Simulation summary

Cu4 Ge1 Mg2 S6 Se2 Si1 (Cm, No. 8), pressure: 5 GPa by HSE06 => calculated band gap 2.30 eV